Calculated properties

Within a mean-field microkinetic model on optB88-vdW//rev-vdW-DF2 (worse than guessing on published processes), thermal ALD of W on W(110) from W(C6H6)2, then CH3OH (doses: 10 Pa for 2 s then 100 Pa for 10 s, with 5 s purges) (remark: this model missed its lab check; the model has no sink for the precursor's carbon, so any that stays limits growth; saturation is unsure, as dense layers rebuild the surface; no growth of W, with solid C favoured; that may be false, as this functional puts deposition too far uphill) is found to have a net growth per cycle (GPC) of W at 200 °C of 0.00 atoms/nm², a net growth per cycle (GPC) of W at 300 °C of 0.00 atoms/nm² and a net growth per cycle (GPC) of W at 400 °C of 0.00 atoms/nm².